First-principles data

r²SCAN with spin–orbit coupling run on LaGaO₃ (Imma, No. 74), holes finished: Seebeck coefficient at 300 K (doping 1e+18 per cm³) = 740 μV/K, Seebeck coefficient at 300 K (doping 1e+19 per cm³) = 542 μV/K, Seebeck coefficient at 300 K (doping 1e+20 per cm³) = 348 μV/K, Seebeck coefficient at 300 K (doping 1e+21 per cm³) = 175 μV/K
r²SCAN+rVV10 run on K₂Sc₂SnS₆ (C2/m, No. 12), at T = 300 K finished: median speed (heat carriers along the worst direction) = 1.7 km/s, median lifetime (heat carriers along the worst direction) = 9.8 ps
r²SCAN+rVV10 run on Na₂TcBr₆ (P2₁/c, No. 14) finished: highest phonon frequency = 262 cm-1, highest longitudinal phonon frequency at gamma = 255 cm-1, mean phonon frequency = 119 cm-1, Debye temperature of the mean phonon frequency = 229 K, widest phonon gap = 23 cm-1, zero point energy = 22.2 meV/atom
r²SCAN+U and HSE06 run on Mg₆CoMnO₈ (P4/mmm, No. 123) finished: strongest infrared line = 365 cm-1, strongest infrared line's intensity = 5303 km/mol, total infrared intensity = 9806 km/mol, highest polar longitudinal frequency = 678 cm-1
HSE06 with spin–orbit coupling run on ordered InSb₀.₅P₀.₅ (I4̄2d, No. 122), holes finished: Seebeck coefficient at 300 K (doping 1e+18 per cm³) = 386 μV/K, Seebeck coefficient at 300 K (doping 1e+19 per cm³) = 216 μV/K, Seebeck coefficient at 300 K (doping 1e+20 per cm³) = 96 μV/K, Seebeck coefficient at 300 K (doping 1e+21 per cm³) = 34 μV/K
HSE06 with spin–orbit coupling run on ZnRh₂Se₄ (Fd3̄m, No. 227), holes finished: Seebeck coefficient at 300 K (doping 1e+18 per cm³) = 716 μV/K, Seebeck coefficient at 300 K (doping 1e+19 per cm³) = 518 μV/K, Seebeck coefficient at 300 K (doping 1e+20 per cm³) = 318 μV/K, Seebeck coefficient at 300 K (doping 1e+21 per cm³) = 115 μV/K
HSE06 with spin–orbit coupling run on Ba(AsF6)F (P-1), holes finished: highest power factor over relaxation time (300 K) = 13 ×10¹⁰ W/(m K² s), highest power factor over relaxation time (600 K) = 15 ×10¹⁰ W/(m K² s), highest power factor over relaxation time (900 K) = 16 ×10¹⁰ W/(m K² s)
HSE06 with spin–orbit coupling run on benitoite-type KMgP₃O₉, electrons finished: Seebeck coefficient at 300 K (doping 1e+18 per cm³) = -410 μV/K, Seebeck coefficient at 300 K (doping 1e+19 per cm³) = -218 μV/K, Seebeck coefficient at 300 K (doping 1e+20 per cm³) = -69 μV/K
HSE run on SrBiSbO6 (P-31c) finished: electronic permittivity = 3.50, refractive index = 1.87, birefringence = 0.247, reflectance below the gap = 0.092, electronic polarisability = 14.9 Å³ per formula unit
r²SCAN run on WSb₂O₆ (P2₁, No. 4), at T = 600 K finished: cubic forces at classical thermal displacements percent of harmonic = 20, four phonon percent of heat carrying phonons scattering = 15, tunnelling percent of conductivity = 38
r²SCAN run on BaCuTe₂O₇ (Ama2, No. 40) finished: mean phonon frequency (Ba) = 97 cm-1, mean phonon frequency (Cu) = 210 cm-1, mean phonon frequency (Te) = 216 cm-1, mean phonon frequency (O) = 434 cm-1
r²SCAN+rVV10 run on RbKNa₂S₂ (P4mm, No. 99) finished: rms displacement along one axis at 0 K (Rb) = 0.054 Å, rms displacement along one axis at 0 K (K) = 0.070 Å, rms displacement along one axis at 0 K (Na) = 0.068 Å, rms displacement along one axis at 0 K (S) = 0.060 Å
r²SCAN with spin–orbit coupling run on Rb₂TiF₆ (P6₃mc, No. 186), electrons (remark: The electrons are so heavy that they may hop rather than move in bands, which the calculation assumes) finished: Seebeck coefficient at 600 K (doping 1e+18 per cm³) = -910 μV/K, Seebeck coefficient at 600 K (doping 1e+19 per cm³) = -712 μV/K, Seebeck coefficient at 600 K (doping 1e+20 per cm³) = -514 μV/K, Seebeck coefficient at 600 K (doping 1e+21 per cm³) = -313 μV/K
r²SCAN with spin–orbit coupling run on Sr₄Bi₂O (I4/mmm, No. 139), electrons (remark: The undoped crystal's own electrons and holes change the coefficient by 10 μV/K or more up to 10¹⁸ per cm³ at 900 K, and the second set's often at heavier doping and lower temperature too. Those values hang on the gap, and on giving electrons and holes the same relaxation time. r2SCAN usually makes a gap too narrow. HSE06 gives these bands a gap of 0.86 eV) finished: Seebeck coefficient at 900 K (doping 1e+18 per cm³) = -419 μV/K, Seebeck coefficient at 900 K (doping 1e+19 per cm³) = -310 μV/K, Seebeck coefficient at 900 K (doping 1e+20 per cm³) = -152 μV/K
r²SCAN+U and HSE06 run on NaUO3 (Pnma) finished: strongest infrared line = 435 cm-1, strongest infrared line's intensity = 1780 km/mol, total infrared intensity = 6380 km/mol, highest polar longitudinal frequency = 738 cm-1
r²SCAN and r²SCAN+rVV10 run on C₅H₉N₂O₈Tb (C222₁, No. 20) finished: electronic permittivity = 2.48, ionic permittivity = 3.45, refractive index = 1.57, birefringence = 0.075, reflectance below the gap = 0.050, electronic polarisability = 20.2 Å³ per formula unit
r²SCAN and r²SCAN+rVV10 run on AsSe2 (C2) finished: electronic permittivity = 10.1, ionic permittivity = 3.78, refractive index = 3.17, birefringence = 0.911, reflectance below the gap = 0.271, electronic polarisability = 14.2 Å³ per formula unit
r²SCAN run on Sr₃TbRhO₆ (R3̄c, No. 167), at T = 300 K finished: frequency below which heat is carried in 100 nm grains (50%) = 81 cm-1, frequency below which heat is carried in 100 nm grains (90%) = 196 cm-1
r²SCAN run on Mg₂CdS₃ (Fdd2, No. 43) finished: rms displacement along one axis (Mg, 0 K) = 6.0 pm, rms displacement along one axis (Mg, 300 K) = 11.4 pm, rms displacement along one axis (S, 0 K) = 5.4 pm, rms displacement along one axis (S, 300 K) = 10.8 pm, rms displacement along one axis (Cd, 0 K) = 4.6 pm, rms displacement along one axis (Cd, 300 K) = 12.4 pm
HSE06 with spin–orbit coupling run on hexagonal ZnIn₂S₄ (P3̄m1, No. 164), holes finished: Seebeck coefficient at 600 K (doping 1e+18 per cm³) = 723 μV/K, Seebeck coefficient at 600 K (doping 1e+19 per cm³) = 526 μV/K, Seebeck coefficient at 600 K (doping 1e+20 per cm³) = 327 μV/K, Seebeck coefficient at 600 K (doping 1e+21 per cm³) = 130 μV/K
r²SCAN run on LaPt (Cmcm, No. 63) finished: thermal pressure at 300 K (a) = 3.0 MPa/K, thermal pressure at 300 K (b) = 3.1 MPa/K, thermal pressure at 300 K (c) = 3.5 MPa/K
r²SCAN+U run on BiNiTaO₆ (P4₂nm, No. 102) finished: mean on site force constant (Bi) = 452 N/m, mean on site force constant (Ni) = 174 N/m, mean on site force constant (Ta) = 397 N/m, mean on site force constant (O) = 204 N/m
r²SCAN with spin–orbit coupling run on B-V₂O₅ finished: undoped Seebeck coefficient (900 K) = -322 μV/K
r²SCAN+rVV10 run on VSb₃Se₈ (R3̄m, No. 166), at T = 600 K finished: median speed (heat carriers along the best direction) = 1.9 km/s, median lifetime (heat carriers along the best direction) = 9.8 ps
r²SCAN+rVV10 run on Ba₃GdInS₆ (R3̄c, No. 167) finished: rms displacement along one axis at 0 K (Ba) = 0.039 Å, rms displacement along one axis at 0 K (Gd) = 0.035 Å, rms displacement along one axis at 0 K (In) = 0.038 Å, rms displacement along one axis at 0 K (S) = 0.054 Å
r²SCAN run on SrNi₂Al₉ (P6/mmm, No. 191) finished: rms displacement along one axis at 298 K (Sr) = 0.119 Å, rms displacement along one axis at 298 K (Ni) = 0.070 Å, rms displacement along one axis at 298 K (Al) = 0.091 Å
r²SCAN+U run on NiIrF₆ (P3̄1c, No. 163) finished: rms displacement along one axis at 0 K (Ni) = 0.041 Å, rms displacement along one axis at 0 K (Ir) = 0.029 Å, rms displacement along one axis at 0 K (F) = 0.061 Å
PBEsol with spin–orbit coupling run on Sc₄PdPt₂Zn (R3̄m, No. 166) finished: superconducting temperature at other mu star (0.10) = 1.3 K, superconducting temperature at other mu star (0.16) = 0.47 K
r²SCAN run on BaGd2PtO5 (P4/mbm), at 300 K finished: median free path (heat carriers) = 8.1 nm, median speed (heat carriers) = 2.3 km/s, median lifetime (heat carriers) = 4.6 ps
r²SCAN+U run on CoPtIrO₆ (P3̄1c, No. 163) (remark: without LO-TO splitting) finished: highest zone-center phonon = 650 cm⁻¹
r²SCAN run on Zn₃InAlO₆ (R3m, No. 160), at T = 300 K finished: frequency below which heat is carried (50%) = 68 cm-1, frequency below which heat is carried (90%) = 170 cm-1
r²SCAN+U run on Nd₂NiMnO₆ double perovskite, at T = 600 K finished: median free path (heat carriers) = 31 nm, median speed (heat carriers) = 3.0 km/s, median lifetime (heat carriers) = 7.6 ps